Calculated properties

Q: What does PBEsol give for Co2Rh (C2/m)?
A: The volume is 11.6 Å³ per atom.

Task: estimate the SevenNet-0+D3(BJ) (machine-learned potential) result for KScZr2O6 (Amm2).
Answer: volume 14.3 Å³ per atom

Q: What does LDA give for Sn3S5Se (P3m1)?
A: The volume is 21.9 Å³ per atom.

Task: estimate the LDA result for MgZnF4 (Cmmm) (+0.8% uniaxial strain along [010]).
Answer: volume 10.8 Å³ per atom